Computed values

When Ga on the As site paired with Ga on the As site in zinc-blende gallium(III) arsenide (charge 0, spin 1, about Cs symmetry, nucleus: As with 4 Ga at 2.45 to 2.47 Å, 3.91 Å from the atom with the most spin) is calculated with hybrid DFT (HSE06) (remark: the ground state is unsure), the ⁷⁵As nuclear quadrupole coupling constant is 19.2 MHz, the quadrupolar asymmetry parameter η_Q is 0.46, the Voronoi atomic spin population ρ is 0.119 electrons, the s contribution to the site's PAW-sphere spin magnetisation is 0.004 electrons, the PAW-sphere p spin population of the atom is 0.062 electrons and the integrated d spin density inside the atomic PAW sphere is 0.002 electrons.